Simulation summary

Formula, Case, Method, Remark, Lower limit of log10 r_uptake(Ru(0001)) − log10 r_uptake(SiOCH) at 150 °C, Upper limit of the log10 uptake-rate ratio Ru(0001)/SiOCH at 150 °C
"bare Ru(0001) versus methylated amorphous SiO2 (a model of SiOCH), with 2.8 Si-CH3 and 1.4 OH per nm²", "initial uptake of bis(ethylcyclopentadienyl)ruthenium after the inhibitor butylamine (100 Pa; a full layer wherever it stays), precursor at 10 Pa", transition-state theory on r²SCAN+rVV10 (no better than guessing on published processes), "this method missed its lab check on sticking probabilities; first steps on ideal surfaces, not a film's selectivity; one patch of a glass that a learned potential made; the limits are for a further step that takes 1 s or no time; the slab may have a lower form; this approach missed its lab check on selectivity; uptake on Ru(0001) is rough; uptake on SiOCH may be too high", 14.5, 18.4